Calculated properties

La<sub>2</sub>PdCuGe<sub>2</sub> (No. 187), external pressure of 1.5 GPa by MACE-MPA-0 (machine-learned potential) (remark: without LO-TO splitting) -> ω<sub>max</sub>(Γ) 195 1/cm
Ga<sub>2</sub>Al<sub>2</sub>N<sub>3</sub>P (No. 35), biaxially strained by +1% in the (001) plane by DFT (PBEsol) -> strain-induced change in total energy 1.670 meV atom⁻¹, mean biaxial stress (tension positive) 2.079 GPa
HfTiAu<sub>2</sub> (No. 99) by r2SCAN-L -> enthalpy of formation -0.45 eV/atom
Cd<sub>2</sub>HgZn<sub>2</sub>Te<sub>5</sub> (No. 160) by DFT (r2SCAN) -> reciprocal of the direction-averaged inverse hole effective mass 0.199 m0